triclinic TaVZr$_2$Se$_8$ (P$\bar{1}$) by rVV10 → magnetic moment 0.16 Bohr magnetons per atom
tetragonal NpB$_6$ (P4/mmm) by PBEsol → magnetic moment 0.00 Bohr magnetons per atom
SmCo3B (Pm-3m), at the lattice parameters of SmRh3B by PBEsol+SOC → magnetic moment 1.22 Bohr magnetons per atom
orthorhombic FeCo$_2$PtNi$_4$ (Pmmm) by v2-sregTM → magnetic moment 1.18 Bohr magnetons per atom
rhombohedral Li$_2$MnTeO$_6$ (R3), spins parallel by r2SCAN → magnetic moment 0.30 Bohr magnetons per atom
Sr3Fe3Si2NbO14 (P321), spins parallel by HSE06 → magnetic moment 0.65 Bohr magnetons per atom
TlUF6 (R-3) by PBEsol+U → magnetic moment 0.12 Bohr magnetons per atom
trigonal CsYMnCl$_6$ (P$\bar{3}$1m) by PBEsol+SOC → magnetic moment 0.56 Bohr magnetons per atom